DFT results

crystal, space group, functional, result
Cs2SrMnBr6, P-3m1, N12, maximum atom-resolved spin moment 4.349 Bohr magnetons
Al₂InAsSb₂, Imm2, TASK, hole effective mass (harmonic mean over directions) 0.222 m₀